DFT results

DFT (r2SCAN) predicts that Rb2NbCl6 [Fm-3m] has a density of states within about 0.4 eV of the Fermi energy of 0.808 states/eV per atom. GAM predicts that Ir$_4$RuY$_5$ [#123] (remark: doubtful) has a density of states within about 0.2 eV of the Fermi energy of 0.453 states/eV per atom. hybrid DFT (HSE06) predicts that K$_2$PbSSe [#2] has a lattice parameter a of 4.365 angstrom, a b of 9.123 angstrom and a c lattice constant of 9.588 angstrom. DFT (r2SCAN) predicts that Ag$_\text{Au}$ (next to 6 Al and 4 Au) in Al$_2$Au$_3$ [#62] (on 1 of 24 sublattice sites) has a lattice parameter a of 12.18 angstrom, a b of 3.627 angstrom, a c lattice constant of 8.010 angstrom, a mean dopant–neighbour distance over the 10 closest atoms of 2.793 angstrom and a relative change in volume per atom of 0.040 %.